First-principles data

monoclinic yttrium tin sulfide (YSn<sub>3</sub>S<sub>6</sub>) (space group P2<sub>1</sub>/m, #11) by DFT (r2SCAN) → bulk modulus 34 GPa